| Compound | Space group | Theory | Result |
|---|---|---|---|
| Co$_2$PdTi$_2$ | #127 | DFT (r2SCAN) | average atomic basin volume of titanium from Bader analysis 9.7 Å3; average atomic basin volume of cobalt from Bader analysis 14.7 Å3; average atomic basin volume of palladium from Bader analysis 19.1 Å3 |
| Lu$_2$O$_7$Zr$_2$ | #12 | DFT (r2SCAN) | average atomic basin volume of lutetium from Bader analysis 12.9 Å3; average atomic basin volume of zirconium from Bader analysis 11.6 Å3; average atomic basin volume of oxygen from Bader analysis 17.8 Å3 |
| Nb3ZnC | Cmcm | DFT (r2SCAN) | average atomic basin volume of niobium from Bader analysis 15.2 Å3; average atomic basin volume of zinc from Bader analysis 17.2 Å3; average atomic basin volume of carbon from Bader analysis 11.4 Å3 |
| BaCoCsF$_6$ | #74 | r2SCAN+U | average atomic basin volume of cesium from Bader analysis 37.0 Å3; average atomic basin volume of barium from Bader analysis 24.5 Å3; average atomic basin volume of cobalt from Bader analysis 7.3 Å3; average atomic basin volume of fluorine from Bader analysis 16.2 Å3 |
| C$_{10}$H$_{14}$B$_2$Cl$_4$CuN$_2$O$_4$ | #2 | r2SCAN+rVV10 | average atomic basin volume of chlorine from Bader analysis 28.8 Å3 |
| Sc6InGa | P4/mmm | DFT (r2SCAN) | average atomic basin volume of scandium from Bader analysis 17.0 Å3; average atomic basin volume of indium from Bader analysis 39.6 Å3; average atomic basin volume of gallium from Bader analysis 35.5 Å3 |
| Hf4Ir2In5 | P2/m | DFT (r2SCAN) | average atomic basin volume of hafnium from Bader analysis 15.3 Å3; average atomic basin volume of iridium from Bader analysis 22.9 Å3; average atomic basin volume of indium from Bader analysis 24.7 Å3 |
| Al$_2$NbTa$_2$ | #127 | DFT (r2SCAN) | average atomic basin volume of tantalum from Bader analysis 19.6 Å3; average atomic basin volume of niobium from Bader analysis 17.8 Å3; average atomic basin volume of aluminum from Bader analysis 12.8 Å3 |
| CrFInO$_4$ | #12 | DFT (r2SCAN) | average atomic basin volume of indium from Bader analysis 11.5 Å3; average atomic basin volume of chromium from Bader analysis 7.3 Å3; average atomic basin volume of oxygen from Bader analysis 17.7 Å3; average atomic basin volume of fluorine from Bader analysis 16.6 Å3 |
| gadolinium dioxycarbonate | #63 | DFT (r2SCAN) | average atomic basin volume of gadolinium from Bader analysis 14.5 Å3; average atomic basin volume of carbon from Bader analysis 3.3 Å3; average atomic basin volume of oxygen from Bader analysis 13.8 Å3 |
| Y2Rh5Sb3 | Cmc21 | DFT (r2SCAN) | average atomic basin volume of yttrium from Bader analysis 14.8 Å3; average atomic basin volume of rhodium from Bader analysis 20.0 Å3; average atomic basin volume of antimony from Bader analysis 20.6 Å3 |
| Hf5PtZn4 | P4/mmm | DFT (r2SCAN) | average atomic basin volume of hafnium from Bader analysis 15.9 Å3; average atomic basin volume of platinum from Bader analysis 23.8 Å3; average atomic basin volume of zinc from Bader analysis 18.6 Å3 |
| Au$_2$GeSr$_2$ | #12 | DFT (r2SCAN) | average atomic basin volume of strontium from Bader analysis 20.4 Å3; average atomic basin volume of gold from Bader analysis 34.3 Å3; average atomic basin volume of germanium from Bader analysis 27.7 Å3 |
| Al$_2$Pd$_9$Sn | #123 | DFT (r2SCAN) | average atomic basin volume of palladium from Bader analysis 16.7 Å3; average atomic basin volume of aluminum from Bader analysis 7.3 Å3; average atomic basin volume of tin from Bader analysis 15.3 Å3 |
| CeGa$_6$Pd | #123 | DFT (r2SCAN) | average atomic basin volume of cerium from Bader analysis 22.3 Å3; average atomic basin volume of palladium from Bader analysis 19.8 Å3; average atomic basin volume of gallium from Bader analysis 17.9 Å3 |
| Ag$_2$GeO$_4$ | #70 | DFT (r2SCAN) | average atomic basin volume of silver from Bader analysis 15.6 Å3; average atomic basin volume of germanium from Bader analysis 8.1 Å3; average atomic basin volume of oxygen from Bader analysis 12.8 Å3 |